Q: What does r2SCAN give for a dangling bond on a Ga atom bonded to three N, with O added, near the interface of SiO2 on the polar orientations of Al0.25Ga0.75N (0.6 Å into the Al0.25Ga0.75N from interface 1, the metal face, (0001), of Al0.25Ga0.75N against SiO2) (remark: one site in one model; a lower structure may be missing; the passivant also bonds to other atoms; the passivant doesn't stay bonded at the defect; the defect moves or rebonds away from this site; the same calculation in HSE06 missed its lab check)?
A: The transition level above valence band of Al0.25Ga0.75N (+1/-1) is 0.62 eV.

Q: What does r2SCAN give for a Ga vacancy near the Si3N4/Al0.25Ga0.75N interface, polar faces (0.7 Å into the Al0.25Ga0.75N from interface 1, the metal face, (0001), of Al0.25Ga0.75N against Si3N4, at a site bonded to 4 N) (remark: one site in one model; one charge is only metastable; includes a wider rearrangement of the stack; the same calculation in HSE06 missed its lab check)?
A: The transition level above valence band of Al0.25Ga0.75N (+2/+1) is -0.02 eV.

Task: estimate the HSE06 result for N on O's site near the interface of Al2O3 on Al0.25Ga0.75N(0001) (0.7 Å into the amorphous Al2O3 from interface 1, the Ga face, (0001), of Al0.25Ga0.75N against Al2O3, at a site bonded to 2 Al + 1 Ga) (remark: one site in one model; the glass itself may hold the carrier; this method missed its lab check).
Answer: transition level above valence band of Al0.25Ga0.75N (+2/+1) 0.58 eV, transition level below conduction band of Al0.25Ga0.75N (+2/+1) 3.13 eV, transition level above valence band of amorphous Al2O3 (+2/+1) 0.87 eV and transition level below conduction band of amorphous Al2O3 (+2/+1) 4.57 eV